Crystal  Symmetry  Functional  Computed smallest direct gap [eV]
Na3SeF  Pm-3m  DD-RSH-CAM  4.396